{"formula": "Ru", "sg": "P63/mmc", "case": "N-O pair (interstitial N and interstitial O), 96-site supercell, 2.23 Å apart, sharing 1 host neighbour, N beside 4 Ru, O beside 4 Ru", "xc": "DFT-r2SCAN", "change in the relaxation volume on pairing [Å³]": 1.2, "largest displacement of a host atom [Å]": 0.35, "Bader charge of N [e]": -0.99, "shortest N-Ru distance [Å]": 1.84, "Bader charge of O [e]": -0.95, "shortest O-Ru distance [Å]": 1.85}
{"formula": "Cu", "sg": "Fm-3m", "case": "Al-W pair (Al on Cu's site and W on Cu's site), 108-site supercell, pair separation 3.55 Å, lattice-site separation 3.57 Å, 4 common host neighbors", "xc": "DFT-r2SCAN", "change in the relaxation volume on pairing [Å³]": 0.1, "largest displacement of a host atom [Å]": 0.06, "Bader charge of Al [e]": 1.77, "shortest Al-Cu distance [Å]": 2.54, "displacement of Al off the lattice site [Å]": 0.01, "Bader charge of W [e]": 0.56}